Simulation summary

With transition-state theory on r²SCAN+rVV10, we obtain for the reaction [C2H5S]* + Ru(EtCp)2 → EtCp* + [C2H5S]Ru(EtCp) (Ru(EtCp)2 = bis(ethylcyclopentadienyl)ruthenium) at a full inhibitor layer of ethanethiol (bound by EtSH → C2H5S* + ½ H2; 6.1 per nm²) on clean (111) facet of Cu (surface cell area 1.48 nm², p = 10 Pa) (remark: not checked against measurements; a higher saddle may lie on the way; a surface atom is drawn up, over an unknown barrier; an inhibitor lifts off the surface, over an unknown barrier; from a constrained structure, not a true saddle; with estimated vibrations) a kB T² d ln k/dT for the reaction from the adsorbed state at 250 °C of 4.11 eV, a log10(A / s⁻¹) for the reaction from the adsorbed state at 250 °C of 13.9, a log10(k/s⁻¹) from the adsorbed state at 250 °C of -25.7 and a log10 of the probability of reaction per gas-surface collision at 250 °C of -42.7.
With transition-state theory on rev-vdW-DF2//r²SCAN+rVV10, we obtain for the reaction [C2H3O2]* + WF6 → F* + [C2H3O2]WF5* at a full inhibitor layer of acetic acid (bound by AcOH + OH* → C2H3O2* + H2O; 5.4 per nm²) on a-Al2O3 with a surface OH coverage of 7.2 per nm² (surface cell area 1.11 nm², p = 10 Pa) (remark: not checked against measurements; an unconfirmed saddle; one patch of a glass that a learned potential made; other bonds change too; the reference layer relaxed to a lower form; the slab has a lower form; with estimated vibrations) a kB T² d ln k/dT for the reaction from the adsorbed state at 400 °C of 1.52 eV, a log10(k/s⁻¹) from the adsorbed state at 400 °C of 1.9, a common logarithm of the rate coefficient for the reverse process (per second) at 400 °C of 6.8 and a log10 of the site-normalised forward rate (s⁻¹) at 400 °C, reverse step neglected of -10.5.
Calculations on the reaction O-H* + Hf(NMe2)4 → O-Hf(NMe2)3* + HNMe2 (Hf(NMe2)4 = tetrakis(dimethylamido)hafnium) at a full inhibitor layer of butyl(dimethylamino)dimethylsilane (bound by SiMe2(nBu)(NMe2) + H* → SiC6H15* + C2H7N; 2.1 per nm²) on a-SiO2 with a surface OH coverage of 4.1 per nm² (surface cell area 1.45 nm², p = 10 Pa) with transition-state theory on ωB97M-V//r²SCAN+rVV10 (remark: not checked against measurements; from a constrained structure, not a true saddle; one patch of a glass that a learned potential made; the slab has a lower form; the true top may be higher; with estimated vibrations) yield a kB T² d ln k/dT for the reaction from the adsorbed state at 250 °C of 0.80 eV, a log10(k/s⁻¹) from the adsorbed state at 250 °C of 2.2, a common logarithm of the rate coefficient for the reverse process (per second) at 250 °C of 0.3 and a log10 of the probability of reaction per gas-surface collision at 250 °C of -9.2.
Calculations on the reaction N-H* + SnCl4 → N-SnCl3* + HCl on non-crystalline Si3N4 with 4.3 surface NH2 and 4.3 surface NH per square nanometer (surface cell area 1.16 nm², p = 10 Pa) with transition-state theory on ωB97M-V//r²SCAN+rVV10 (remark: r2SCAN+rVV10 missed its lab check on sticking probabilities; its edge-sharing tetrahedra may be unusually reactive; one patch of a glass that a learned potential made; the saddle may be that of another motion; the slab has a lower form) yield a kB T² d ln k/dT for the reaction from the adsorbed state at 250 °C of 0.66 eV, a log10(k/s⁻¹) from the adsorbed state at 250 °C of 7.1, a common logarithm of the rate coefficient for the reverse process (per second) at 250 °C of 13.0 and a log10 of the probability of reaction per gas-surface collision at 250 °C of 0.0.
Calculations on the reaction TiCl4 → TiCl3* + Cl* at a full inhibitor layer of bis(dimethylamino)dimethylsilane (bound by SiMe2(NMe2)2 → SiC6H17N2* + ½ H2; 1.9 per nm²), less one molecule per cell, on clean (0001) facet of Ru (surface cell area 1.57 nm², p = 10 Pa) with transition-state theory on optB88-vdW//r²SCAN+rVV10 (remark: not checked against measurements; with estimated vibrations) yield a kB T² d ln k/dT for the reaction from the adsorbed state at 250 °C of 0.20 eV, a log10(k/s⁻¹) from the adsorbed state at 250 °C of 11.2, a common logarithm of the rate coefficient for the reverse process (per second) at 250 °C of 10.1 and a log10 of the site-normalised forward rate (s⁻¹) at 250 °C, reverse step neglected of 4.2.
Calculations on the reaction HfCp(NMe2)3 → C11H22HfN3* + H* (by C-H scission; HfCp(NMe2)3 = (cyclopentadienyl)tris(dimethylamido)hafnium) at a full inhibitor layer of trimethoxy(phenyl)silane (bound by SiPh(OMe)3 → SiC9H13O3* + ½ H2; 1.3 per nm²) on bare W(110) (1.48 nm² cell, gas at 10 Pa) with transition-state theory on optB88-vdW//r²SCAN+rVV10 (remark: not checked against measurements; with estimated vibrations) yield a kB T² d ln k/dT for the reaction from the adsorbed state at 250 °C of 0.84 eV, a log10(k/s⁻¹) from the adsorbed state at 250 °C of 0.1 and a log10 of the probability of reaction per gas-surface collision at 250 °C of -6.4.